Computed values

| Formula | Symmetry | System | Functional | Result |
|---|---|---|---|---|
| BePN2 | C2/m | - | HSE | computed E<sub>g</sub> (direct) 4.38 eV |
| NdFeO3 | Pnma | (112) surface | r²SCAN | surface energy per unit area 1.22 J/m^2 |